Calculations on nickel substituting for manganese (site 1 of 2) in manganese iron cobalt nitride (Mn2FeCoN4) [I-4] (on 1 of 8 sublattice sites) with HSE06 yield a mean density of states in a window of roughly ±0.4 eV centred on EF of 0.340 states/eV per atom.

Calculations on yttrium copper tungsten oxide (YCuW2O8) [P-1] with r2SCAN (remark: doubtful: two programs disagree under PBEsol) yield a R(589 nm) of 24.97 % and an extinction coefficient k at 589 nm of 0.675.

With LDA, we obtain for Cs2TaVCl12 [P2/m] a theoretical band gap Eg of 1.02 eV.

With rev-vdW-DF2, we obtain for the (10-10) surface of Sc2Zn3Al [P63/mmc] (13.6 Å film) (remark: doubtful: it includes the strain energy of another functional's geometry) a surface formation energy of 1.49 J/m^2.

Calculations on NaCaClBr2 [Cmcm] with HSEsol yield a theoretical band gap Eg of 5.33 eV.

With HSE06, we obtain for Se substituting for S in LaAsS [Pnma] (1 in 8) a theoretical HOMO-LUMO gap of 0.000 eV.

Calculations on Sc3Ru2Au [P4/mmm] with r2SCAN yield an average volume per atom of 17.3 Å³ per atom.

With r2SCAN, we obtain for IrCo10Ni3 intermetallic [P3m1] a mean density of states in a window of roughly ±0.4 eV centred on EF of 0.817 states/eV per atom, a spin polarization ratio near the Fermi energy of -63.78 % and a max. atomic spin moment ms of 2.071 μ_B.

Calculations on neutral selenium on the molybdenum site in ordered W0.5Mo0.5Se2 [R3m] (supercell size: 24 atoms) with PBEsol+DMFT yield a long-time d-shell moment in the paramagnet (maximum over sites) of 0.327 μ_B and a largest unscreened (instantaneous) d-shell local moment of 1.787 μ_B.

Calculations on a neutral In-on-Cd antisite in CdIn2Se4 [I-42m] (28-atom cell, from the pure elements) with r2SCAN+rVV10 yield a defect formation energy of 0.92 eV.

Calculations on Sn substituting for Zn in LaAu4ZnAl2 [R-3m] (1 in 4) with r2SCAN yield a mean density of states in a window of roughly ±0.4 eV centred on EF of 0.384 states/eV per atom.

Calculations on gold substituting for copper in niobium copper silicide (Nb4CuSi) [P4/mcc] (on 1 of 4 sublattice sites) with optB86b-vdW yield a mean density of states in a window of roughly ±0.4 eV centred on EF of 0.896 states/eV per atom.

With r2SCAN, we obtain for Co5Al3Ga3 intermetallic [Imm2] a mean interatomic distance between aluminum and its 12 nearest neighbouring atoms of 2.606 Å.

With vdW-DF-C09, we obtain for Rh4NiSi2 [R-3m] a mean density of states in a window of roughly ±0.2 eV centred on EF of 0.768 states/eV per atom.

Calculations on CrAu5 intermetallic [Cmmm] with HSE06 yield a mean density of states in a window of roughly ±0.4 eV centred on EF of 0.244 states/eV per atom and a max. atomic spin moment ms of 4.054 μ_B.

Calculations on Zr4AlC2Sb [P-6m2] with r2SCAN yield an average volume per atom of 17.7 Å³ per atom.